Calculated properties

Compound & Case & Functional & Remark & log10 γ (reaction probability per gas-phase collision with the surface, no blocking by the layer, 300 °C) \\
\hline
the reaction HCHO* → CH2* + O* on Ru(0001) precovered with 2.5 acac per nm² & 1.59 nm² cell, acac: acetylacetonate & harmonic transition-state theory on optB88-vdW//rev-vdW-DF2 & the same calculation in rev-vdW-DF2 missed its lab check on clean surfaces' barriers; the barrier may be too high, as the path starts above the reactants' lowest state; any barrier to entering the layer is left out & -2.0 \\
reaction Ir(EtCp)(cod)* → Ir(cyclo[CCH2CH2CHCHCH2CH2CH])(EtCp)* + H* on Ir(211) precovered with 5.5 H per nm² & 1.82 nm² cell, cod: 1,5-cyclooctadiene & harmonic transition-state theory on optB88-vdW//rev-vdW-DF2 & the same calculation in rev-vdW-DF2 missed its lab check on clean surfaces' barriers; the barrier may be far too high, as the path may not begin at the reactant's lowest pose; any barrier to entering the layer is left out; may be too fast, as any rise to the separated fragments isn't counted & 0.0 \\
(CH3)3CNH2* dissociation to CH3C(CH2)(CH3)NH2* + H* on Cl/Rh(111) with 6.0 Cl atoms/nm² & 1.01 nm² surface supercell & harmonic transition-state theory on RPBE//rev-vdW-DF2 & the barrier may be too high, as the path starts above the reactants' lowest state; any barrier to entering the layer is left out; may be too fast, as any rise to the separated fragments isn't counted & -16.1 \\